Crystal  Symmetry  Case  Method  Remark  Result  expt.
F5 Mg1 Sb1  #14  -  r²SCAN  -  G 29 GPa; E 73 GPa  -
As3 Ni4 Sn1  #44  -  r²SCAN  -  density 8.16 g/cm³; energy relative to competing phases 11 meV/atom; atomization energy per atom 4.09 eV per atom; DOS at the Fermi level 0.41 per eV per atom  -
Ca2Bi  I4/mmm  (112) surface  r2SCAN+rVV10  -  specific surface energy 0.75 J m⁻²  -
Hf5 N6 Nb1(131)  #12  -  r²SCAN  -  specific surface energy 1.59 J m⁻²  -
ordered Mg0.5Cd0.5SiP2  #82  -  ensemble Monte Carlo (on r2SCAN's valleys corrected by HSE06)  -  electron drift velocity at 100 kV/cm 1.19 10⁷ cm/s  -
ordered Mg0.5Hg0.5Se  #31  gap: own, wavelength: 589, thickness: 500  r2SCAN with independent particles and HSEsol's gap, where absorption reaches 1 per μm  by direct transitions alone, 0.14 eV above the indirect gap  photon energy at α = 1 × 10⁴ cm⁻¹ 1.41 eV  -
rhombohedral aluminum carbide  -  -  r²SCAN  -  bulk modulus K 171 GPa  bulk modulus 233 GPa
SrMg4Pd  Pmma  (012) surface  r²SCAN  -  specific surface energy 0.77 J m⁻²  -
As1 Cu1 In2 S2  #119  -  Boltzmann equation in r2SCAN  without scattering by electrons  anisotropy factor κ_lat(max)/κ_lat(min) at room temperature from the BTE with the r2SCAN meta-GGA 1.42; 300 K lattice thermal conductivity (LTC) in the lowest-κ direction from r2SCAN Boltzmann transport calculations 4.77 W/m·K; average lattice thermal conductivity at room temperature from the Boltzmann transport equation with r2SCAN 6.10 W/m·K  -
alpha-gallium oxide  -  -  r2SCAN+U  -  computed smallest valence-to-conduction band separation at the same k-point 3.81 eV; bandgap calculated with spin–orbit coupling (SOC) 3.55 eV  smallest direct gap 5.32 eV (corundum), band gap 5.1 eV (α, corundum)
Ge4 Sc5(010)  #62  -  r²SCAN  -  specific surface energy 1.22 J m⁻²  -
Sb1 Zr3  #82  -  r²SCAN  -  V/N 23.2 Å³ per atom  -
Ag2 Ge1 Mg1 Te4  #82  -  r2SCAN+rVV10  -  density 5.44 g/cm³; energy relative to competing phases 26 meV/atom; atomization energy per atom 3.07 eV per atom  -
Br1 Co1 Se1  #59  -  r2SCAN+rVV10  the magnetic order is undecided  maximum local magnetic moment 0.08 μ_B; volume magnetization μ_0M 0.00 T; absolute value of the spin polarization at E_F 56 %; energy of the lowest non-ferromagnetic order relative to the ferromagnetic state -0.2 meV per magnetic atom  -
In2 Ni2 Sc1(10-10)  #164  NSP calculation  r2SCAN+rVV10  -  specific surface energy 1.56 J m⁻²  -
O6 Sc1 V2  #2  -  r2SCAN+U  -  density 4.00 g/cm³; energy relative to competing phases 59 meV/atom  -
SrCa(CO3)2  Pmc21  -  Boltzmann equation in r2SCAN  -  fraction of the phonon thermal conductivity carried by interband tunneling at room temperature (r2SCAN BTE) 29.73 %; anisotropy factor κ_lat(max)/κ_lat(min) at room temperature from the BTE with the r2SCAN meta-GGA 1.31; 300 K lattice thermal conductivity (LTC) in the lowest-κ direction from r2SCAN Boltzmann transport calculations 1.23 W/m·K; average phonon linewidth-to-frequency ratio at room temperature from the Boltzmann transport equation with r2SCAN 4.87 %; κ_l,avg at room temperature (r²SCAN) 1.47 W/m·K  -
Ge2 O6 Sn1  #15  -  r²SCAN  -  bulk modulus K 78 GPa  -
chalcopyrite-ordered GaSb0.5As0.5  -  -  r2SCAN+rVV10  -  aa component of the lattice thermal conductivity tensor at room temperature (BTE with r2SCAN force constants) 22.67 W/m·K; lattice thermal conductivity along the b axis at room temperature (BTE, r2SCAN) 22.67 W/m·K; r2SCAN BTE lattice thermal conductivity along c at room temperature 19.90 W/m·K; phonon MFP at 50% of cumulative κ_L at room temperature from the Boltzmann transport equation with r2SCAN 184.2 nm; mean κ_lat at room temperature with no phonon–isotope scattering (r2SCAN phonon BTE) 22.12 W/m·K; four-phonon contribution to the total scattering rate of heat-carrying phonons at room temperature (BTE, r2SCAN) 10.0 %  -
Ho2 Mg1 O6 Ti1  #14  -  DD-r2SCANH  4f levels left out  E_g^dir − E_g (DD-r2SCANH) 0.15 eV  -
La3VO6  Cmc21  -  r2SCAN+U  -  V/N 16.0 Å³ per atom  -
Mn1 O12 V4  #5  -  r2SCAN+U  -  V/N 13.6 Å³ per atom  -
Co  Im-3m  (110) surface  r²SCAN  -  specific surface energy 2.49 J m⁻²  Co (phase not stated): mean surface energy 1.95 J/m² (at melting point)
O11 Sr1 Ta4(11-22)  #182  -  r²SCAN  -  specific surface energy 1.27 J m⁻²  -